Within HSE12s, Zn_Ag in a sheet of Ag2TcBr6 (site fraction 1/8) is found to have a density of states N(E) averaged over approximately EF ± 0.4 eV of 0.395 states/eV per atom.

Within r²SCAN+rVV10, Ti3Co (space group Cmcm) is found to have a density of states N(E) averaged over approximately EF ± 0.4 eV of 1.193 states/eV per atom.

H_i⁰ in rocksalt zirconium nitride (space group Fm-3m) (32-atom supercell) was studied in DFT (LDA), where its density of states N(E) averaged over approximately EF ± 0.4 eV equals 0.305 states/eV per atom.

Within DFT (r2SCAN), RuCu5 (space group C2/m) is found to have a density of states N(E) averaged over approximately EF ± 0.4 eV of 0.497 states/eV per atom.

Within DFT (r2SCAN), Pt_Pd in SrPd4Al8 (space group C2/m) (site fraction 1/8) is found to have a density of states N(E) averaged over approximately EF ± 0.4 eV of 0.268 states/eV per atom.

In_Al (site 1 of 3) in RhCo5Al6 (space group P4/mmm) (site fraction 1/24) was studied in DFT (PBEsol), where its density of states N(E) averaged over approximately EF ± 0.4 eV equals 0.483 states/eV per atom.

Within DFT (PBEsol), Au_Pd in TiPdNi4 (space group F-43m) (site fraction 1/4) is found to have a density of states N(E) averaged over approximately EF ± 0.4 eV of 1.037 states/eV per atom.

Co_Zr⁰ in ScZrCoSi2 (space group C2/m) (30-atom supercell) was studied in optB88-vdW, where its density of states N(E) averaged over approximately EF ± 0.4 eV equals 0.693 states/eV per atom, its electron spin polarization in an energy window around EF equals -2.79 %, its M_tot per cell equals 1.106 μ_B and its largest local spin magnetic moment μ_spin equals 0.952 μ_B.

A neutral O vacancy (5-fold site) in Ca6NbO8 (space group Fm-3m) (30-atom cell) was studied in DFT (PBEsol), where its density of states N(E) averaged over approximately EF ± 0.4 eV equals 0.372 states/eV per atom.

Ru_Y in Y2BiO2 (space group I4/mmm) (site fraction 1/10) was studied in hybrid DFT (HSE06), where its density of states N(E) averaged over approximately EF ± 0.4 eV equals 0.132 states/eV per atom, its electron spin polarization in an energy window around EF equals -5.28 %, its M_tot per cell equals 2.007 μ_B and its largest local spin magnetic moment μ_spin equals 1.397 μ_B.

Within OFR2, PbO2 (space group Pnma) (remark: doubtful: the average over energy may be far from the value at the Fermi level itself, and can even change the other way) is found to have a density of states N(E) averaged over approximately EF ± 0.4 eV of 0.585 states/eV per atom.

A neutral B vacancy in InBPAs (space group Pmm2) (32-atom cell) was studied in r²SCAN+D3(BJ)-ATM+SOC, where its density of states N(E) averaged over approximately EF ± 0.4 eV equals 0.243 states/eV per atom.

Within r²SCAN+SOC, Au7Ag5 (space group C2/m) (remark: doubtful) is found to have a density of states N(E) averaged over approximately EF ± 0.4 eV of 0.251 states/eV per atom.

Within DFT (r2SCAN), Ga6NSb3As2 (space group Pm) is found to have a density of states N(E) averaged over approximately EF ± 0.4 eV of 0.134 states/eV per atom.

A neutral Se-on-C antisite in Hf2CSe (space group P63/mmc) (32-atom cell) was studied in DFT (PBEsol), where its density of states N(E) averaged over approximately EF ± 0.4 eV equals 0.283 states/eV per atom.

Within DFT (r2SCAN), a neutral C vacancy (site 1 of 2) in W4Mo2C3 (space group Cm) (27-atom cell) is found to have a density of states N(E) averaged over approximately EF ± 0.4 eV of 0.499 states/eV per atom.

V_Pt⁰ (site 2 of 3) in Y2RhPt5 (space group Pbam) (32-atom supercell) was studied in DFT (r2SCAN), where its density of states N(E) averaged over approximately EF ± 0.4 eV equals 0.732 states/eV per atom.

Within DFT (r2SCAN), Ti4C3Sb (space group P6_3/mmc) is found to have a density of states N(E) averaged over approximately EF ± 0.4 eV of 0.398 states/eV per atom.

Ba2MgIrO6 (space group Fm-3m) was studied in DFT (PBEsol) (remark: not the ground state; doubtful), where its density of states N(E) averaged over approximately EF ± 0.4 eV equals 0.376 states/eV per atom.

Cd_In in In4Ga3AlSe8 (space group P-42m) (site fraction 1/8) was studied in DFT (r2SCAN), where its density of states N(E) averaged over approximately EF ± 0.4 eV equals 0.099 states/eV per atom.

Within DFT (LDA), Bi3TeSe3 (space group P2_1/m) is found to have a density of states N(E) averaged over approximately EF ± 0.4 eV of 0.341 states/eV per atom.

Within DFT (LDA), HfAg4 (space group I4/mmm) is found to have a density of states N(E) averaged over approximately EF ± 0.4 eV of 0.508 states/eV per atom.

Within r²SCAN+SOC, Zn_Al (next to 4 N) in Al3N2As (space group P6_3mc) (site fraction 1/24) is found to have a density of states N(E) averaged over approximately EF ± 0.4 eV of 0.071 states/eV per atom.

Within hybrid DFT (HSE06), In_Mg in Mg2TaPd9 (space group P4/mmm) (site fraction 1/8) is found to have a density of states N(E) averaged over approximately EF ± 0.4 eV of 0.397 states/eV per atom.

Within SCAN+rVV10, Hf8AlGa3N4 (space group R-3m) is found to have a density of states N(E) averaged over approximately EF ± 0.4 eV of 0.320 states/eV per atom.

Within AM05, RuIr3 (space group I4/mmm) is found to have a density of states N(E) averaged over approximately EF ± 0.4 eV of 0.907 states/eV per atom.

Within BLYP, Sc3Fe8Ga (space group R3m) is found to have a density of states N(E) averaged over approximately EF ± 0.4 eV of 0.801 states/eV per atom, an electron spin polarization in an energy window around EF of -10.41 % and a largest local spin magnetic moment μ_spin of 1.673 μ_B.

Ti2VCN2 (space group I4mm) was studied in r²SCAN+rVV10, where its density of states N(E) averaged over approximately EF ± 0.4 eV equals 0.472 states/eV per atom.

Within LAK, Rh_Hf⁰ in Hf2V3Rh (space group R-3m) (24-atom supercell) is found to have a density of states N(E) averaged over approximately EF ± 0.4 eV of 0.928 states/eV per atom.

Ta3WSe8 (space group Cm) was studied in DFT (r2SCAN), where its density of states N(E) averaged over approximately EF ± 0.4 eV equals 0.422 states/eV per atom.

Within hybrid DFT (HSE06), Ga substituting for Si (next to 1 Hf, 3 Ni, 1 Si and 4 Zr) in Hf2ZrNi2Si3 (space group C2/m) (16.7% Ga) is found to have a density of states N(E) averaged over approximately EF ± 0.4 eV of 0.414 states/eV per atom.

Within DFT (r2SCAN), an atomically thin sheet of Hf2ZrPbS4Te4 is found to have a density of states N(E) averaged over approximately EF ± 0.4 eV of 0.349 states/eV per atom and a mixing energy relative to isostructural HfZrS2Te2 and HfPbS2Te2 sheets of -8.616 meV per atom.